Computed values

ScCsCl4 [No. 166] was studied in PBEsol, where its formation energy equals -2.00 eV/atom.

PbIn2GeO4 [No. 164] (at 4 GPa) was studied in PBE+D3, where its average DOS within approximately ±0.2 eV of the Fermi level equals 0.365 states/eV per atom.